| Formula | Space group | System | Functional | Remark | Result |
|---|---|---|---|---|---|
| Cu2Al3 | P-3m1 | isolated [10-10] wire in vacuum, 0.99 nm in diameter,, 38 atoms per unit cell, composition Al22Cu16, T = 300 K, transport along the wire axis | r2SCAN meta-GGA | not checked against measurements; magnetic here, unlike the bulk, perhaps spuriously; another spin state competes | G_ball 3.70 G₀; ballistic conductance per unit area 0.369 ×10¹⁵ S/m²; ballistic conductance per unit area relative to bulk 0.661; conductivity ratio σ/σ_bulk assuming equal, constant relaxation times 0.273; majority-spin fraction of the ballistic conductance 56 % |
| OsAl | Pm-3m | copper impurity atoms dissolved, element-rich limits at μi = μi(pure element) or where a vacancy formation energy reaches zero, other compounds neglected | RPBE on r²SCAN geometries | the same calculation in r2SCAN missed its lab check; this route is in doubt | Os-rich equilibrium activation enthalpy of diffusion via V_Os, with its most stable site as the zero of energy 3.90 eV; Q (V_Al mechanism, equilibrium, Os-rich, from the most stable site) 6.10 eV; Q (V_Os mechanism, equilibrium, Al-rich, from the most stable site) 3.17 eV; Al-rich equilibrium activation enthalpy of diffusion via V_Al, with its most stable site as the zero of energy 8.28 eV |
| the aqueous cleavage of the B-O bond of B(OH)2-OSi(OH)3 (a cluster model of borosilicate glass) by HF with H3O⁺ | - | 3 further explicit waters, etchant at 1 mol/L, its parts already together, a second alternative to the lowest path found, associative path | LC-ωPBE-D3(BJ)/SMD//B3LYP-D4 | this method missed its lab check | effective activation Gibbs energy at 25 °C (maximum rise above the lowest preceding minimum, reactants included) 50.6 kJ mol⁻¹ |
| BiSbTe3 | P2/m | vanadium substitutional on antimony, ordered phase of the alloy | HSE06 hybrid DFT | this charge state isn't settled | distance between V and its nearest neighbor Te in the -1 charge state 2.90 Å; off-center displacement of V (charge state -1) 0.19 Å |
| unpassivated NiO(100) surface | - | etch step CH2F2(g) → CH2F (on 1 Ni and 1 O) + F (on 1 Ni) (CH2F2 breaking its C-F bond), 1.38 nm² slab cell | rev-vdW-DF2//r²SCAN+rVV10 | not checked against measurements; a lower path may exist; no Hubbard U | intrinsic barrier from the adsorbed state 1.95 eV; transition-state energy relative to the separated reactants 1.65 eV; backward reaction barrier 1.93 eV; Ea,overall (largest rise from any state to a later one) 1.95 eV |
| (001)-oriented monoclinic HfO2 on amorphous SiO2 | - | Hf atom (bonded to 6 O at 2.07 to 2.53 Å and 1 Hf at 3.24 Å; 1.7 Å from the defect's centre; 1.4 Å into the monoclinic HfO2 from the interface) at an O vacancy (charge 0; 0.7 Å into the monoclinic HfO2 from the interface) in a stack | r²SCAN ΔSCF on HSE06 geometries | atoms' shifts narrowly missed their lab check; one small model of the interface; the frozen core made Hf's shifts 21% too large in test molecules | Hf 4f binding energy shift with respect to the average peak position within the monoclinic HfO2 without the defect -0.67 eV |
| TaP | I41md | free-standing 0.57 nm thick (001) film, 4 atomic layers, unlike faces with the top one Ta-terminated, with 9 F atoms/nm² adsorbed in an ordered layer on the top face | r2SCAN meta-GGA | not checked against measurements; for the clean film: magnetic here, unlike the bulk, perhaps spuriously | adsorption energy per F atom relative to ½ F2 (negative = bound, no ZPE) -5.14 eV |
| a-InGaZnO4 (6.9 OH/nm²) | - | band of the Ga-O stretch of OH bonded to Ga (one mode per cell) at the reacting site before the step O-H* + O-SiH3* → (O)2SiH2* + H2 (earlier: SiH3(NiPr2) binds at O-H and loses NiPr2 as HNiPr2), 1.2 nm² per periodic cell | r²SCAN+rVV10 | such values missed their lab check in r2SCAN+rVV10; one small patch, and a learned potential made the glass | vibrational frequency in the harmonic approximation 623 cm^-1 |
| As-vacancy defect near the interface of pseudomorphically strained In0.5Al0.5As on In0.5Ga0.5As(001) | - | in the In0.5Al0.5As, 2.2 Å away from interface 1, site bonded to 2 aluminum and 2 indium atoms | HSE06 hybrid DFT | one site in one model; this method missed its lab check | 27Al isotropic hyperfine interaction at the main spin-bearing atom, charge state 0 461.3 MHz |
| Ni3Al | Pm-3m | L1_2 phase, under uniaxial tensile stress along [111] | GGA-PBEsol | not checked against measurements; approximate; only a few wavevectors were tested | ideal strength (true stress, limited by phonon instability) 28.8 GPa; critical engineering tensile strain εc for the first lattice instability 12.0 % |
| MoI4* → MoI3* + I* on the Si-terminated Mo3Si(110) surface with 3.7 N(CH3)2/nm² preadsorbed | - | slab cell with a surface area of 1.35 nm² | harmonic transition-state theory on rev-vdW-DF2 | this method missed its lab check on clean surfaces' barriers; the layer rearranges into a higher form than its reference, and a lower one may exist; the barrier may be too high, as the path starts above the reactants' lowest state; the search may have missed a lower arrangement of the layer; may be too fast, as any rise to the separated fragments isn't counted | 200 °C forward rate constant, log10(k/s⁻¹) 0.4; 300 °C forward rate constant, log10(k/s⁻¹) 2.5; 400 °C forward rate constant, log10(k/s⁻¹) 4.0 |
| the gas-phase reaction MoH2Cp2 + Si(CH3)(OSiH3)3 → MoH2(CH3)Cp + Si(OSiH3)3(cyclo[CHCHCHCHCH]) | - | second reactant: a molecular model of a methyl; surface modeled: a low-k organosilicate | transition-state theory with Eckart tunneling on r²SCAN-D4//ωB97X-D3(BJ) | not checked against measurements | log₁₀ of the rate coefficient in cm³ molecule⁻¹ s⁻¹ at 100 °C in the high-pressure limit -61.6; log₁₀ of the rate coefficient in cm³ molecule⁻¹ s⁻¹ at 200 °C in the high-pressure limit -52.1; log₁₀ of the rate coefficient in cm³ molecule⁻¹ s⁻¹ at 300 °C in the high-pressure limit -45.9; log₁₀ of the rate coefficient in cm³ molecule⁻¹ s⁻¹ at 400 °C in the high-pressure limit -41.5 |